Simulation summary

According to r2SCAN+rVV10, a silicon substitutional on aluminum in YPd₂Al [P6₃/mmc, No. 194] (site fraction 1/8) has a D(E) averaged from about 0.4 eV below to about 0.4 eV above EF of 0.509 states/eV per atom.
According to r2SCAN, a phosphorus substitutional on nitrogen (next to 6 Ta) in Ta₂NbCN₂ [P3m1, No. 156] (site fraction 1/8) has a D(E) averaged from about 0.4 eV below to about 0.4 eV above EF of 0.413 states/eV per atom.
According to r2SCAN, B substituting for C in Ti2C [Fd-3m] (25% B) has a D(E) averaged from about 0.4 eV below to about 0.4 eV above EF of 0.571 states/eV per atom.
At the r2SCAN level, a neutral gold antisite on the niobium site in TiNbAu [P4/nmm, No. 129] (24-atom host supercell) shows a D(E) averaged from about 0.4 eV below to about 0.4 eV above EF of 0.758 states/eV per atom.
At the HISS level, MnPt₄Pd₃ [I4/mmm, No. 139] shows a D(E) averaged from about 0.4 eV below to about 0.4 eV above EF of 0.441 states/eV per atom, a spin polarization around the Fermi energy of -39.25 % and a largest atomic spin magnetic moment of 4.429 μ_B.
According to OFR2, a neutral vacant tungsten site in WFeIr₂ [P4/mmm, No. 123] (32-atom host supercell) has a D(E) averaged from about 0.4 eV below to about 0.4 eV above EF of 0.739 states/eV per atom, a spin polarization around the Fermi energy of -17.24 %, a total magnetization of the cell of 8.416 μ_B and a largest atomic spin magnetic moment of 2.021 μ_B.
At the HISS level, neutral interstitial nitrogen in Ca₂IrPt₃Si₄ [P-4m2, No. 115] (30-atom host supercell) shows a D(E) averaged from about 0.4 eV below to about 0.4 eV above EF of 0.241 states/eV per atom.
According to LDA, BaPd₃Ga₄ [P4/mmm, No. 123] has a D(E) averaged from about 0.4 eV below to about 0.4 eV above EF of 0.454 states/eV per atom, a GH of 19.38 GPa, an E_Hill of 54.42 GPa, a single-crystal elastic constant C11 of 144.1 GPa, a single-crystal elastic constant C12 of 52.53 GPa and a single-crystal elastic constant C13 of 82.23 GPa.
According to r2SCAN, Ni₉ZnGa₂ [P4/mmm, No. 123] has a D(E) averaged from about 0.4 eV below to about 0.4 eV above EF of 0.728 states/eV per atom, a spin polarization around the Fermi energy of -52.61 % and a largest atomic spin magnetic moment of 0.500 μ_B.
According to r2SCAN+rVV10, a silver substitutional on nickel (site 5 of 5) in Co₂Pd₇Ni₅ [P3m1, No. 156] (20% Ag doping) has a D(E) averaged from about 0.4 eV below to about 0.4 eV above EF of 0.949 states/eV per atom, a spin polarization around the Fermi energy of -60.60 %, a total magnetization of the cell of 9.426 μ_B and a largest atomic spin magnetic moment of 2.205 μ_B.
At the HSE12 level, an antimony substitutional on selenium (site 9 of 9) in Ta₄MoSSe₉ [Cm, No. 8] (site fraction 1/27) shows a D(E) averaged from about 0.4 eV below to about 0.4 eV above EF of 0.505 states/eV per atom.
According to HSE06, Cu₆ZnGa [P-6m2, No. 187] has a D(E) averaged from about 0.4 eV below to about 0.4 eV above EF of 0.238 states/eV per atom.
According to optPBE-vdW, In substituting for Pd in BaPdNiGa [R3m] (1 in 8) has a D(E) averaged from about 0.4 eV below to about 0.4 eV above EF of 0.587 states/eV per atom.
At the PBEsol level, a germanium substitutional on arsenic (next to 4 Y and 2 Zr) in Y₃ZrAs₄ [Cmmm, No. 65] (site fraction 1/16) shows a D(E) averaged from about 0.4 eV below to about 0.4 eV above EF of 0.237 states/eV per atom.
At the HSE06 level, a neutral vacant scandium site in Sc₂ZrO [Cmmm, No. 65] (36-atom host supercell) shows a D(E) averaged from about 0.4 eV below to about 0.4 eV above EF of 0.666 states/eV per atom.
At the v2-sregTM level, V₅Al₂C₃ [R-3m, No. 166] shows a D(E) averaged from about 0.4 eV below to about 0.4 eV above EF of 0.508 states/eV per atom.
At the BEEF-vdW level, SrLaCo₂O₅ [P4/mmm, No. 123] shows a D(E) averaged from about 0.4 eV below to about 0.4 eV above EF of 0.723 states/eV per atom, a spin polarization around the Fermi energy of -49.53 % and a largest atomic spin magnetic moment of 1.516 μ_B.
At the r2SCAN+D3(BJ) level, VSn₂TaSe₈ [P2/m, No. 10] shows a D(E) averaged from about 0.4 eV below to about 0.4 eV above EF of 0.405 states/eV per atom, a spin polarization around the Fermi energy of 37.80 % and a largest atomic spin magnetic moment of 1.507 μ_B.
At the r2SCAN level, As substituting for Se (next to 3 Cr and 1 Cu) in CuInCr4Se8 [I-4m2] (1 in 16) shows a D(E) averaged from about 0.4 eV below to about 0.4 eV above EF of 0.131 states/eV per atom, a spin polarization around the Fermi energy of 76.46 %, a total magnetization of the cell of 22.97 μ_B and a largest atomic spin magnetic moment of 3.124 μ_B.
At the HISS level, Ba substituting for Ca in CaSi2 [I41/amd] (1 in 10) shows a D(E) averaged from about 0.4 eV below to about 0.4 eV above EF of 0.232 states/eV per atom.
At the PBEsol level, Ti₃MoC₃N [Cm, No. 8] shows a D(E) averaged from about 0.4 eV below to about 0.4 eV above EF of 0.359 states/eV per atom.
At the PBEsol level, an antimony substitutional on bismuth (8-fold site) in CaCuBi₂ [P4/nmm, No. 129] (site fraction 1/16) (remark: doubtful) shows a D(E) averaged from about 0.4 eV below to about 0.4 eV above EF of 0.447 states/eV per atom.
According to r2SCAN, NbFe₄Rh [F-43m, No. 216] has a D(E) averaged from about 0.4 eV below to about 0.4 eV above EF of 0.850 states/eV per atom, a spin polarization around the Fermi energy of -49.32 % and a largest atomic spin magnetic moment of 2.645 μ_B.
According to r2SCAN, the neutral iridium self-interstitial in La₇Ir₃ [P6₃mc, No. 186] (40-atom host supercell) has a D(E) averaged from about 0.4 eV below to about 0.4 eV above EF of 0.968 states/eV per atom.